Crystal	Symmetry	Case	Method	Remark	Result
CsMg2Zn2As3	P-4m2	K substituting for Cs, 1 in 4	DFT-HSE06	doubtful: it includes the strain energy of another functional's geometry	substitution energy 0.25 eV
Pd7Al3	No. 12	(110) surface plane, 7.7 Å thick layer	DFT-r2SCAN	-	density of states within about 0.2 eV of the Fermi level 0.320 states/eV per atom
Ga5Al7	No. 12	neutral Ga-on-Al antisite defect (GaAl) (next to 7 Al and 5 Ga), Al-rich limit, 36-atom supercell	DFT-r2SCAN	-	formation energy -0.08 eV
Co3Si	No. 140	Ga atom occupying a Si lattice site (GaSi), substituted fraction x = 1/8	DFT-HSE06	doubtful: it includes the strain energy of another functional's geometry	substitution energy -0.57 eV
InGa7P5As3	No. 6	neutral Ga vacancy (VGa) (site 6 of 7), 32 atoms per supercell	DFT (LDA)	-	calculated widest gap near the Fermi level 0.507 eV; calculated gap between filled and empty levels 0.000 eV
Mg5Zn3O8	No. 6	neutral O vacancy (VO) (site 5 of 8), 32 atoms per supercell	DD-RSH-CAM	doubtful	calculated widest gap near the Fermi level 2.604 eV
Rh5Cu	No. 123	(110) surface plane, 7.6 Å thick layer	r2SCAN+rVV10+SOC	-	surface energy 2.92 J/m²
Ni2AuInSb	No. 156	-	DFT-r2SCAN	-	formation energy -0.16 eV per atom
YGaI4	No. 12	2D sheet, 2 layers thick	HISS	-	electron affinity 3.64 eV
Y2ScInN	No. 123	-	r2SCAN+rVV10	doubtful: it includes the strain energy of another functional's geometry	energy of mixing from Sc3InN and Y3InN in the Pm-3m structure 21.69 meV/atom
In4Te2SeS	No. 160	Sn atom occupying an In lattice site (SnIn) (site 1 of 4), substituted fraction x = 1/16	r2SCAN+D3(BJ)	-	lattice constant a 4.158 Å; lattice constant c 51.16 Å; mean distance from the doped site to its 4 nearest neighbours 2.895 Å; change in volume per atom 0.668 %
silver bromide	-	(110)-cut slab, ≈14 Å thick, Ag → Rb substitution at the outermost Ag sites	revTPSS	-	ionization energy 1.86 eV
Al2SbBi	No. 122	(110) surface plane, 4.4 Å thick layer	sX-LDA	-	ionization energy 5.26 eV
Mg2AgInTe4	No. 121	-	DFT-r2SCAN	-	lattice constant a 6.519 Å; lattice constant c 12.78 Å
Ba2Sr2Au4As3P	No. 5	-	DFT-PBEsol	doubtful: it relaxed to a cell whose proportions differ from the given one's by over 8%	density of states within about 0.4 eV of the Fermi level 0.265 states/eV per atom; energy of mixing from BaSrAu2P2 and BaSrAu2As2 in the I-4m2 structure 1.206 meV/atom
Hf2ZrTaS8	No. 10	Bi atom occupying a Hf lattice site (BiHf) (site 1 of 2), substituted fraction x = 1/4	OFR2	doubtful: it includes the strain energy of another functional's geometry	substitution energy 5.18 eV
HfPdCu	-	(110) film, about 7 Å thick	DFT-HSE06	-	calculated band gap 0.00 eV
CsGaBiH	No. 156	(11-20) surface plane, 13.6 Å thick layer	HISS	-	calculated smallest direct gap 1.714 eV
CaPd12	No. 191	-	DFT-PBEsol	-	elastic constant C33 259.1 GPa; elastic constant C44 34.93 GPa; Poisson's ratio (Hill average) 0.375
Sr2Sc2O5	C2/m	(110) surface, 7.7 Å film	DFT-r2SCAN	-	surface energy 1.13 J/m²
Ta2Nb3CN4	No. 187	B atom occupying a N lattice site (BN) (next to 3 Nb and 3 Ta), substituted fraction x = 1/16	DFT-HSE06	-	density of states within about 0.4 eV of the Fermi level 0.299 states/eV per atom
IrNiAg5	Cm	-	HISS	doubtful: the run may have ended in a false, metastable or unconverged electronic or spin state	density of states within about 0.4 eV of the Fermi level 0.328 states/eV per atom
CsErS2	No. 166	(11-20) surface plane, 8.1 Å thick layer	DFT-PBEsol	doubtful: the run may have ended in a false, metastable or unconverged electronic or spin state	surface energy 0.56 J/m²
VZn3Pt5	No. 44	-	DFT-HSE06	doubtful: the cell and its end members may not have kept one structure	energy of mixing from VZn8 and VPt8 in the I4/mmm structure -304.3 meV/atom